Calculated properties

Formula & System & Method & Remark & Result \\
\hline
amorphous In-Ga-Zn oxide (In:Ga:Zn = 3:2:1) & 12 Zn atoms, defect-free, quenched sample 6 & r2SCAN & such values missed their lab check; a learned potential made the glass & mean absolute ⁶⁷Zn quadrupolar coupling constant C_Q over all sites 20.8 MHz; average magnitude of C_Q(⁶⁷Zn) for the 7 Zn atoms bonded to 4 O 20.0 MHz; average magnitude of C_Q(⁶⁷Zn) for the 5 Zn atoms bonded to 5 O 21.9 MHz \\
amorphous In-Ga-Zn oxide (In:Ga:Zn = 2:3:1) & In atom (with a share of the trapped electrons; neighbours O at 2.18, 2.20, 2.28, 2.45 and 2.45 Å; nearest metal Ga at 2.65 Å; 4.14 Å from the defect) at interstitial H (charge -1; as a hydroxyl; nearest metals Ga at 2.4 Å, Zn at 2.6 Å, In at 2.8 Å, Ga at 3.0 Å and Ga at 3.1 Å) & r2SCAN & not checked against measurements; a learned potential made the glass; metals trap two of the electrons, and in HSE06 such forms are almost never as stable as charge +1; includes a lasting rearrangement of the glass; without the cell's charged background, about 0.2 eV higher per unit of positive charge; with the core hole its sign may differ & In 1s binding energy shift in the initial-state approximation, relative to the In mean in the pristine film 0.35 eV; In 1s BE shift (initial state only, same atom, defective minus pristine) 0.30 eV \\
reaction Ir(MeCp)(chd)* → Ir(MeCp)* + chd* on Ir(111) precovered with 1.2 (MeCp) per nm² & 1.61 nm² cell, chd: 1,3-cyclohexadiene & harmonic transition-state theory on r2SCAN+rVV10//rev-vdW-DF2 & the same calculation in rev-vdW-DF2 missed its lab check on clean surfaces' barriers; the path may rise further; any barrier to entering the layer is left out; only an estimate, as no saddle converged; may be too fast, as any rise to the separated fragments isn't counted & decadic logarithm of the reactive sticking coefficient at 300 °C in the absence of blocking by the layer -3.0 \\
Q³ α-cristobalite SiO2(101) surface (4.9 SiOH nm⁻²) & band of the C-H stretch of CH3 bonded to N (2 modes per cell) at the reacting site after the step O-HfCl3* + Me2NNH2 → O-HfCl2(NHNMe2)* + HCl (earlier: HfCl4 binds at O-H and loses Cl as HCl), in-plane cell area of 1.6 nm² & r2SCAN+rVV10 & such values missed their lab check in r2SCAN+rVV10; the product may have lower forms & intensity-weighted centroid of the harmonic frequencies 3097 cm-1; anharmonic wavenumber ν̃_anh (Morse approximation) 2972 cm-1; harmonic frequency with H replaced by D 2288 cm-1 \\
bare MgO(100) & ordered monolayer of the sulfonic acid C8H18O3S (R-SO3H → RSO3* + H*, R = octyl, H* on a surface anion), 3.79 molecules per nm², 1 per cell & rev-vdW-DF2 & this kind of calculation missed its lab check; such tilts were far too large & chain tilt angle from the surface normal 50 deg \\
reaction Rh(C2H4)2(acac)* → Rh(C2H4)2* + acac* on Rh(211) precovered with 7.9 NH per nm² & 1.78 nm² cell, acac: acetylacetonate & rev-vdW-DF2 & this method missed its lab check on clean surfaces' barriers & forward activation barrier from the adsorbed reactant 1.88 eV; apparent activation energy relative to the gas-phase reactant 0.63 eV \\
amorphous Ga-Zn-O with Ga:Zn = 2:1 & O atom (neighbours Ga at 1.80 Å (which has 4 O), Ga at 1.85 Å (3 O), Zn at 1.91 Å (4 O); 2.83 Å from the defect) at an O vacancy holding two H (charge 0; as two H on metals; the missing O was bonded to 3 Ga; nearest metals Ga at 1.8 Å, Ga at 2.1 Å, Ga at 2.2 Å, Zn at 3.4 Å and Ga at 3.5 Å) & LAK on r2SCAN geometries & such values missed their lab check; a learned potential made the glass & C_Q (e²qQ/h) of ¹⁷O 4.13 MHz; EFG asymmetry parameter η 0.39 \\
LaCl3(10-10) & reaction La* + 3 Cl* + 2 CH3OH(g) → La vacancy + LaCl(OCH3)2(g) + 2 HCl(g) at a top La atom (originally bonded to 8 Cl), 1.96 nm² cell & RPBE//r2SCAN+rVV10 & r2SCAN+rVV10 missed its lab check on which materials etch & overall ΔE per removed atom 3.19 eV \\
β-phase Si3N4(0001) at coverages of 6.0 NH2 nm⁻² and 6.0 NH nm⁻² & reaction N-SiH3* + N2H4 → N-SiH2(NHNH2)* + H2 (co-reactant's ligand exchange; following N-H* + SiH3(NiPr2) → N-SiH3* + HNiPr2; the grafted Si is bonded to one NH of the surface), in-plane supercell area of 1.50 nm² & r2SCAN+rVV10 & - & reaction-induced change in the cell's outward surface dipole, with any gaseous byproduct removed, relative to the surface before the step -0.05 e Å \\
clean (001)-oriented monoclinic HfO2 surface & Cl atom (bonded to Si; Cl-Si 2.03 Å; one of 2 alike) of intact adsorbed Si2Cl6, surface coverage 0.95 nm⁻² & HSE06 ΔSCF on r2SCAN+rVV10 geometries & its lab check passed, but had no case like this; the surface is metastable, as it has a lower form; at best metastable, as a reacted form is lower & E_B(Cl 2p3/2) (adsorbate-free surface E_vac = 0, calibrated to one experimental line) 204.90 eV \\
wurtzite GaN alloyed with Ca and Zr at 16.7% and 16.7% of the cation sites, respectively & (0001) film, biaxial strain ε = -2%, one quasi-random cation arrangement in a Ga32Ca8Zr8N48 cell & r2SCAN+rVV10 & - & Bader charge of Ga (average) 1.63 e; Bader charge of Ca (average) 1.44 e; Bader charge of Zr (average) 2.26 e; Bader charge of N (average) -1.70 e \\
amorphous InGaZnO4 with 6.9 OH per nm² & reaction O-H* + GaCl3 → O-GaCl2* + HCl (first ligand exchange), 1.16 nm² cell & rev-vdW-DF2//r2SCAN+rVV10 & not checked against measurements; one patch of a glass that a learned potential made & energy of the separated products relative to the separated reactants -0.71 eV; E(separated products) − E(separated reactants) at the best site found -0.83 eV; reaction energy ΔE_r before product desorption, referenced to the separated reactants -1.07 eV; desorption energy E_des of the gaseous product 0.37 eV \\